Calculated properties

crystal  space group  case  theory  remark  result
amorphous mixed oxide of indium, gallium and zinc in the atomic proportions 1:1:2  -  In atom (bonded to 6 O; to 5 O without the defect; 2.55 Å from the defect) at interstitial H (charge -1; as a hydroxyl; nearest metals Zn at 2.3 Å, Zn at 2.4 Å, In at 2.5 Å, Zn at 2.8 Å and Zn at 3.1 Å)  LAK on r2SCAN geometries  such values missed their lab check, which had only other elements; a learned potential made the glass; metals trap two of the electrons, and in HSE06 such forms are almost never as stable as charge +1  C_Q(¹¹⁵In) -127 MHz
amorphous InGaZnO4 (a-InGaZnO4)  -  O atom (bonded to 1 In, 1 Ga and 2 Zn at 1.91 to 2.35 Å), defect-free, quenched sample 7  r2SCAN with semicore states  such values missed their lab check; a learned potential made the glass  C_Q (e²qQ/h) of ¹⁷O -1.24 MHz
otherwise hydrogen-terminated silicon (001)-(2×1) with one gallium atom just below the adsorption site  -  reaction Cl* + H* → HCl(g) (recombinative desorption) at neighbouring atoms of two dimers in one row (Si-Cl and Si-H), 2.36 nm² cell  RPBE//r2SCAN+rVV10  not checked against measurements  reaction energy with products at infinite separation 2.05 eV
B4 OZn  -  substitutional C impurity at the O site (CO), charge -1, spin 1/2, about C1 symmetry  r2SCAN on HSE06 geometries  -  combined contribution of all carbon atoms to the net spin magnetisation 0.59 electrons; combined contribution of all oxygen atoms to the net spin magnetisation 0.18 electrons; combined contribution of all zinc atoms to the net spin magnetisation 0.23 electrons
F-terminated α-cristobalite SiO2(101) (4.9 F/nm²)  -  C atom (bonded to H, N and C; one of 2 alike) of intact adsorbed pyridine, coverage 0.61 per nm²  r2SCAN ΔSCF on r2SCAN+rVV10 geometries  its lab check passed, but had no case like this  C 1s core ionization energy (relative to the vacuum level of the surface with no adsorbate, calibrated using one experimental peak) 292.41 eV
N–O bond cleavage in adsorbed NO on Co(0001), leaving N* and O*  -  -  rev-vdW-DF2  not checked against measurements  reaction energy at infinite separation of the adsorbed species -1.62 eV
the reaction cyclo[CH2CH2CH2CHCH2CH2CHCH]* → cod* + H* on Si-terminated PtSi(011) (axes b < a < c)  -  cod: 1,5-cyclooctadiene  RPBE//rev-vdW-DF2  not checked against measurements  reaction energy at infinite separation of the adsorbed species -0.40 eV
bare Si0.5Ge0.5(100), with buckled dimers (p(2×2))  -  O atom (bonded to C, and to Si of the surface) of intact adsorbed hexafluoroacetylacetone (enol), coverage 0.82 per nm²  HSE06 ΔSCF on r2SCAN+rVV10 geometries  its lab check passed, but had no case like this; one random arrangement of the alloy  O 1s core ionization energy (relative to the vacuum level of the surface with no adsorbate, calibrated using one experimental peak) 537.25 eV
Si(OSiH3)2(CH3)–OSiH3 + HF (aqueous Si–O cleavage, low-k organosilicate cluster model)  -  3 further explicit waters, etchant at 1 mol/L, associative path  r2SCAN-D4/SMD//B3LYP-D4  this method missed its lab check  ΔG‡(25 °C, largest rise from reactants or any earlier minimum) 64.0 kJ/mol; log10 of the reaction rate per bond in 1/s from the Eyring equation at 25 °C with 1 M etchant 1.6
gas-phase reaction VOI3 → VOI2 + I  -  -  ωB97M(2)//PBE0-D3(BJ)  -  bond dissociation enthalpy, ΔH_298 244.4 kJ/mol
wurtzite AlN with Zn on 8.33% of the cation sites and Si on 8.33% of the cation sites  -  (0001) film at -2% biaxial strain, one quasi-random Al40Zn4Si4N48 cell  GGA-PBEsol  not checked against measurements  ε11^S (static, ⊥ c) 8.35; static dielectric constant parallel to c at constant strain, ε∥^S 9.84
monoclinic ZrO2  P21/c  Si on Zr's site, charge +1, spin 1/2, about C1 symmetry, nucleus: Zr with 7 O at 2.04 to 2.30 Å, 3.51 Å from the atom with the most spin  HSE  the isotropic part is numerically unsure by about 3 MHz; the isotropic part lacks core polarization  isotropic hyperfine parameter a for zirconium-91 2.88 MHz
transition state for the oxidative addition reaction MoCl4 + NH3 → MoH(NH2)Cl4 in the gas phase  -  singlet path  ωB97X-D3(BJ)  -  magnitude of the imaginary vibrational frequency 1098 cm^-1; Hirshfeld charge of the first reactant fragment -0.06 e
H-terminated AlN(0001)  -  reaction GaH(g) + H* → GaH2* (insertion in a surface bond) at a surface Al atom, H on three top atoms in four, 1.00 nm² cell  r2SCAN+rVV10  not checked against measurements  Ea from the adsorbed state 1.30 eV; saddle-point energy relative to the separated reactants -1.65 eV; energy barrier of the reverse step 1.30 eV
sapphire (Al2O3)  -  substitutional Br impurity at the O site (BrO), net spin 1 μB at charge +2 and 0 μB at charge +1, in a metastable form at charge +1  r2SCAN + one-dimensional multiphonon theory with HSE06 coupling  one charge is never the lowest (negative U); other routes probably dominate; such values missed their lab check badly, and real capture can be far faster  direct multiphonon hole capture cross-section at 300 K, charge state +1 6.7e-22 cm²
isolated neutral Ca–La diatomic system  -  lowest electronic state found, relative to the separate atoms  scalar-relativistic ωB97M-V  not checked against measurements  two-body interaction energy at 0.25 Å separation 11357.9 eV; two-body interaction energy at 0.3 Å separation 7293.3 eV; two-body interaction energy at 0.35 Å separation 4923.8 eV; two-body interaction energy at 0.4 Å separation 3469.5 eV; two-body interaction energy at 0.45 Å separation 2531.3 eV; two-body interaction energy at 0.5 Å separation 1874.4 eV
InI + O⁺ + 2e⁻ channel in the electron ionization of gas-phase InOI  -  -  r2SCAN-D4//ωB97X-D3(BJ)  not checked against measurements  0 K thermochemical limit for the reaction 16.22 eV
bare Cu(111) vs. a-SiO2 (4.1 OH/nm²)  -  initial uptake of Hf(NO3)4 after the inhibitor aniline (100 Pa; a layer with a one-molecule gap in each cell wherever it stays), precursor at 10 Pa  transition-state theory on rev-vdW-DF2//r2SCAN+rVV10 (no better than guessing on published processes)  this method missed its lab check on sticking probabilities; first steps on ideal surfaces, not a film's selectivity; one patch of a glass that a learned potential made; the slab has a lower form; this approach missed its lab check on selectivity; uptake on Cu(111) is rough  log10 uptake rate on Cu(111) minus log10 uptake rate on SiO2 at 150 °C 4.7; log10 uptake rate on Cu(111) minus log10 uptake rate on SiO2 at 250 °C 5.0; log10 uptake rate on Cu(111) minus log10 uptake rate on SiO2 at 350 °C 5.2
a bilayer of MoSSe (Se-Mo-S from the bottom) on WSe2 midway between AbA BcB and AbA CaC stacking  -  sites lettered from the bottom, anions in capitals, strained to a common lattice  HSE06-D3(BJ) on r2SCAN+rVV10 geometries  not checked against measurements  potential step ΔV (upper minus lower vacuum) -791.9 mV
the reaction Co(tmeda)Cl2* + Al(C2H5)2* → Co(tmeda)Cl* + Al(C2H5)2Cl* on Al/Co-terminated CoAl(110)  -  tmeda: tetramethylethylenediamine  rev-vdW-DF2  this method puts whole depositions too far uphill  reaction energy at infinite separation of the adsorbed species -0.65 eV
interfacial Cl at coincident Cu(111)/3C-SiC(-1-1-1) (C-terminated)  -  substituting for Cu 1.4 Å from the interface plane, one solute atom per 0.72 nm², matched at 13:9 surface cells, rotated by 13.9°, SiC strained by -1.4% and -1.4%  r²SCAN  not checked against measurements; an idealized interface, with no sites tried inside the SiC  segregation energy from substitutional solution in bulk copper (negative when the solute is bound) -0.32 eV
single La interstitial in H-free a-SiOC containing 9% C  -  charge +1, mean over cells' lowest sites  r²SCAN  the glass is a bond-switching model  Bader charge on the La atom 2.12 e; total magnetisation 0 μ_B
isolated neutral F–Cd diatomic system  -  lowest electronic state found, relative to the separate atoms  scalar-relativistic MP2  not checked against measurements  two-body interaction energy at 1.8 Å separation -2.226 eV
amorphous mixed oxide of indium, gallium and zinc in the atomic proportions 5:1:6  -  In atom (bonded to 5 O; to 6 O without the defect; 3.25 Å from the defect) at interstitial H (charge -1; as H on metal; nearest metals In at 1.9 Å, In at 1.9 Å, In at 2.8 Å, Zn at 3.0 Å and Zn at 3.2 Å)  LAK on r2SCAN geometries  such values missed their lab check, which had only other elements; a learned potential made the glass; usually not the lowest form at this charge  C_Q(¹¹⁵In) -337 MHz
cyclo[CCCHCHCCHCHCH](ads) on Rh(111)  -  -  rev-vdW-DF2  -  minimum adsorbate–surface C–Rh distance 1.99 Å; longest C–C bond in the adsorbed species 1.48 Å
the gas-phase dissociation RhF(OH)⁺ → RhF⁺ + OH  -  -  ωB97M-V//ωB97X-D3(BJ)  not checked against measurements  reaction energy for dissociation at 0 K 2.55 eV
orthorhombic N2OSi2  Cmc21  O vacancy defect (VO), net spin 1 μB at charge -1 and 0 μB at charge -2  r²SCAN  a lower electronic state was found; such values missed their lab check  spectral width of the emission at T = 0 K (h⁺ capture, initial q = -2) 0.73 eV
Σ9 (221)[1-10] symmetric tilt grain boundary in rock-salt TaC  -  -  RPBE  not checked against measurements  work of separation (W_sep) 4.29 J/m²
initially bare monoclinic HfO2 (-111) surface at a HCl coverage of 5.3 nm⁻²  -  1.31 nm² cell  r2SCAN+rVV10  a rebuilt layer, which a real surface needn't reach  number of back bonds broken in the simulation cell 5
bismuth at the Σ3 (112)[1-10] symmetric tilt grain boundary in fcc copper  -  one solute atom per 0.63 nm²  r²SCAN  only its sign was checked against measurements  Rice-Wang ΔW_sep per solute, no solute migration to a better surface site after cleavage (< 0 embrittling) -1.49 eV; change in ideal work of separation per area, solute remaining where cleavage leaves it -0.38 J/m²
aqueous Si–N hydrolysis of the Si(NHSiH3)(NH2)2-NHSiH3 cluster model of SiN_x with water as the attacking species  -  3 further explicit waters, in pure water, associative path  ωB97M-V/C-PCM//B3LYP-D4  this method missed its lab check  ΔGPC relative to isolated reactants (T = 25 °C) -24.7 kJ/mol
tetragonal (P42/nmc) ZrO2 with V on 12.5% of the cation sites and compensating vacancies on 3.12% of the cation sites  -  stress-free, one quasi-random Zr27V4O64 cell  r²SCAN  the same calculation in r2SCAN+rVV10 missed its lab check; the tetragonal cell is distorted, and is tetragonal only on average  mean static dielectric constant at fixed strain 31.2; minimum principal value of the static relative permittivity tensor at fixed strain 21.3; intermediate principal static dielectric constant (strain-clamped) 33.5; maximum principal value of the clamped static dielectric tensor (constant strain) 38.7